Simulation summary

Crystal	Space group	Functional	Result
NiPd4ZnGa2	P4/mmm	DFT-r2SCAN	quadrupole coupling size (Zn) 3.01 MHz; highest NQR line (Zn) 0.902 MHz
Ta2MoCo	P4/mmm, No. 123	DFT-r2SCAN	quadrupole coupling size (Mo) 2.40 MHz; highest NQR line (Mo) 0.721 MHz; field gradient Vzz (Co) -3.11 ×10²¹ V/m²; field gradient's asymmetry (Co) 0.00; quadrupole coupling size (Co) 31.6 MHz; highest NQR line (Co) 6.77 MHz